r2SCAN with the RPA's correction run on LiCuO in I4/mmm, neutral O vacancy finished: RPA-corrected oxygen vacancy formation energy = 4.51 eV
r2SCAN with the RPA's correction run on zircon (ZrSiO₄), neutral V_O defect finished: RPA-corrected oxygen vacancy formation energy = 6.16 eV
r2SCAN with the RPA's correction run on HfOS in P213, neutral O vacancy finished: RPA-corrected oxygen vacancy formation energy = 6.39 eV
r2SCAN with the RPA's correction run on monoclinic AlNbO₄, neutral V_O defect finished: RPA-corrected oxygen vacancy formation energy = 5.89 eV
r2SCAN with the RPA's correction run on Cu₂O in Pn-3m, neutral V_O defect finished: RPA-corrected oxygen vacancy formation energy = 2.49 eV
r2SCAN with the RPA's correction run on CsSbTeO₆ in Imma, neutral V_O defect finished: RPA-corrected oxygen vacancy formation energy = 2.81 eV